First-principles data

CuGa2Te4 (space group I-42m, #121), Fmm2 symmetry before geometry optimization by PET-OMAD-S (machine-learned potential) → lowest optical-branch frequency at the BZ center (negative for an imaginary mode) 59.81 cm-1